[PET-MAD-S 1.6 (machine-learned potential)] SnHfSe2Te2, two-dimensional crystal, isotropic in-plane strain of +1.5%: energy relative to the unstrained cell = 3.698 meV/atom, mean in-plane stress, positive in tension = 0.864 N/m
[PBEsol] PbCa3F8 in #65, under biaxial strain of +3% in the (001) plane, other dimensions fixed: energy relative to the unstrained cell = 14.61 meV/atom, mean in-plane stress, positive in tension = 5.040 GPa
[EAM (force field)] NiPdPtFe in #47, +2% [010] uniaxial strain, lateral dimensions fixed: energy relative to the unstrained cell = 3.932 meV/atom, uniaxial stress, positive in tension = 4.822 GPa
[PET-OMat-S (machine-learned potential)] CdSnTe2 in #166, [0001]–[11-20] shear strain: +2.25%: energy relative to the unstrained cell = 0.804 meV/atom, shear stress = 0.376 GPa